We ran TASK on a V_O defect in the vicinity of the interface between Al₂O₃ and the As-terminated (001) surface of In₀.₅Ga₀.₅As (1.3 Å into the amorphous Al2O3 from interface 2, the lower As-terminated (001) face of In0.5Ga0.5As against Al2O3, at a site bonded to 3 Al) (remark: one site in one model; includes a wider rearrangement of the stack; not converged with the cell's size; a lower structure may be missing; the same calculation in HSE06 missed its lab check) and found that its transition level above valence band of In0.5Ga0.5As (+2/0) is 0.17 eV.